Q: What does r2SCAN give for a Mo atom occupying an Al lattice site in wurtzite aluminum nitride in P6<sub>3</sub>mc (net charge +3 e) (remark: such values missed their lab check)?
A: The N 1s BE(defective) − BE(pristine), initial state only, 3-atom mean for the lower-valued of 2 kinds of site at 1.9 Å from the defect centre is 3.38 eV, the initial-state ΔE<sub>B</sub>(N 1s) w.r.t. perfect crystal (one atom at r = 1.9 Å from defect center, higher-valued of 2 site types at this r) is 3.50 eV and the initial-state N 1s core-level binding energy shift relative to the pristine crystal for an atom 3.0 Å from the defect center is 1.73 eV.

Task: estimate the r2SCAN result for a missing N atom neighboring a Si atom occupying a B lattice site in c-boron nitride (net charge +2 e) (remark: such values missed their lab check).
Answer: initial-state E<sub>B</sub>(defective) − E<sub>B</sub>(pristine) for N 1s, averaged over 3 atoms 2.1 Å from the defect center 1.36 eV, initial-state E<sub>B</sub>(defective) − E<sub>B</sub>(pristine) for N 1s, averaged over 6 atoms 2.6 Å from the defect center 1.63 eV and initial-state E<sub>B</sub>(defective) − E<sub>B</sub>(pristine) for N 1s, averaged over 3 atoms 3.1 Å from the defect center 1.54 eV

Task: estimate the r2SCAN result for an Au atom occupying a Ga lattice site in α-gallium(III) nitride (net charge -2 e) (remark: such values missed their lab check).
Answer: initial-state N 1s core-level binding energy shift relative to the pristine crystal for an atom 2.2 Å from the defect center -1.29 eV and initial-state E<sub>B</sub>(defective) − E<sub>B</sub>(pristine) for N 1s, averaged over 3 atoms 2.3 Å from the defect center -1.56 eV

Q: What does r2SCAN give for an O atom occupying a N lattice site neighboring an Al atom occupying a Si lattice site in β-silicon nitride in P6<sub>3</sub>/m (charge q = 0, host site N (CN 3, d(N–Si) = 1.73 Å)) (remark: such values missed their lab check)?
A: The initial-state E<sub>B</sub>(defective) − E<sub>B</sub>(pristine) for N 1s, averaged over 2 atoms 3.1 Å from the defect center is 0.24 eV, the initial-state E<sub>B</sub>(defective) − E<sub>B</sub>(pristine) for N 1s, averaged over 2 atoms 3.4 Å from the defect center is 0.26 eV and the initial-state N 1s core-level binding energy shift relative to the pristine crystal for an atom 3.6 Å from the defect center is 0.24 eV.